First-principles data

When Mo substituting for Si at the coincidence interface of tetragonal MoSi2(110) with N-terminated wurtzite AlN(000-1) (most stable site, one antisite atom per 0.71 nm², matched at 4:9 surface cells, rotated by 0.1°, AlN strained by -2.8% and -3.1%) is calculated with r2SCAN (remark: an idealized interface, with no sites tried inside the AlN), the shortest Mo-Si distance from the antisite atom is 2.48 Å, the shortest Mo-Mo distance from the antisite atom is 2.68 Å, the Bader charge of the Mo antisite atom is 0.36 e, the Hirshfeld magnetic moment of the Mo antisite atom is 0.00 μB and the Voronoi volume of the Mo antisite atom is 15.4 Å³. When an O atom (bonded to 2 In and 1 Zn; 3.49 Å from the defect) at an O vacancy holding two H (charge +2; as one H on metal and a hydroxyl; the missing O was bonded to 2 In and 1 Ga; nearest metals Ga at 1.7 Å, In at 2.0 Å, In at 2.3 Å, In at 3.6 Å and Zn at 4.6 Å) in amorphous InGaZnO4 of low density (4.75 g/cm³) is calculated with r2SCAN (remark: such values missed their lab check; a learned potential made the glass), the quadrupole coupling C_Q of ¹⁷O is 4.70 MHz and the field-gradient asymmetry η is 0.36. When the reaction Si-O + H2O → Si-OH + H-O of one molecule with one Si-O bond in organosilicate glass (SiCOH) with CH2 as a quarter of its bridges (modelled as Si32C16O48H32) (at one 1.64 Å bond picked as typical, with the attacked Si bonded to 2 O and 2 C, and the leaving O to 2 Si at an angle of 131° to the bond) is calculated with r2SCAN on r2SCAN+rVV10 geometries (remark: not checked against measurements; the glass is a bond-switching model), the energy of the molecule beside the bond before it reacts (relative to the free gas and the empty glass) is -0.43 eV. When a 2-atom Ir cluster on bare β-Si3N4(0001) (lowest form found, unreacted with the surface) is calculated with r2SCAN+rVV10 (remark: this method missed its lab check; the surface is metastable, as it has a lower form), the binding energy per atom against isolated adatoms (positive if bound) is 0.38 eV, the energy to detach one atom as an isolated adatom is 0.75 eV, the energy per atom relative to the bulk metal is 1.19 eV and the binding energy per atom against free atoms (positive if bound) is 6.38 eV. We ran harmonic transition-state theory on r2SCAN+rVV10//rev-vdW-DF2 on the reaction CH3CH2C(O)CHCHCCHCH* + O* → CH3CH2C(O)CCHCCHCH* + OH* on Mo(110) (remark: the same calculation in rev-vdW-DF2 missed its lab check on barriers) and found that its log10 of the forward rate constant in s⁻¹ (200 °C, per site at unit coverages) is -1.3, its log10 of the forward rate constant in s⁻¹ (300 °C, per site at unit coverages) is 1.2, its log10 of the forward rate constant in s⁻¹ (400 °C, per site at unit coverages) is 3.0 and its log10 of the backward rate constant in s⁻¹ (300 °C, per site at unit coverages) is 5.5. We ran vdW-DF2 on BuSH adsorbed on bare cubic TaN(100), distorted (coverage 0.65 per nm², intact) (remark: the thin slab distorts; the surface is metastable, as it has a lower form) and found that its shortest bond from adsorbate S to surface Ta is 2.75 Å. We ran r2SCAN on C15 Al2Sc (Fd-3m) (remark: not checked against measurements) and found that its share of the Fermi surface area (open sheets) is 86 % and its share of the Fermi surface area (closed hole pockets) is 15 %. We ran LAK on r2SCAN geometries on In2O3 (Ia-3) doped with zirconium to 9.5×10²⁰ cm⁻³ (3.12% of the indium sites) (periodic array of neutral dopants, site beside 6 O, at the undoped r2SCAN lattice, site symmetry 2, no spin-orbit coupling) (remark: the same calculation in HSE06 missed its lab check; another form is close in energy, and other methods may prefer it) and found that its calculated change in the band gap on doping (between the host-like band edges) is 0.107 eV.